Crystal; Space group; Case; Theory; Remark; Energy relative to the Cm order with 100% unlike pairs [meV/atom]
CsIBr; Cm; Cm order with 25% unlike pairs; LDA; doubtful: it includes the strain energy of another functional's geometry; 1.417
monoclinic Ag2ZnSnS3Te; Cm; Cm-ordered, unlike-pair fraction 50%; LDA; doubtful: it includes the strain energy of another functional's geometry; 36.82
monoclinic Li2AgTaSeS3; Cm; Cm-ordered, unlike-pair fraction 50%; TM; doubtful: it includes the strain energy of another functional's geometry; 192.8
monoclinic Rb4ZnCdGeSn; Cm; Cm-ordered, unlike-pair fraction 50%; r2SCAN; -; 3.572
triclinic Y2TiMoCSi2; P1; -; HSE06; doubtful: it includes the strain energy of another functional's geometry; -6.503